First-principles data

PBEsol run on Co2ZrSi2 in I4/mmm, neutral Co vacancy, 25-atom cell finished: mean outward shift of the defect site's first shell of neighbours = -0.251 Å, largest shift of a host atom = 0.252 Å
PBE run on NiSi₂Ti in P4/mmm, neutral Ni_{Si}, 32-site supercell finished: mean outward shift of the defect site's first shell of neighbours = -0.033 Å, largest shift of a host atom = 0.207 Å
r2SCAN run on TaNb3AsP3 in Cm, neutral P-on-Nb antisite (site 1 of 3), 24-atom cell finished: mean outward shift of the defect site's first shell of neighbours = 0.006 Å, largest shift of a host atom = 0.113 Å
PBE run on Ti6AlTlN2 in Fm-3m, neutral Al vacancy, 40-atom cell finished: mean outward shift of the defect site's first shell of neighbours = 0.057 Å, largest shift of a host atom = 0.057 Å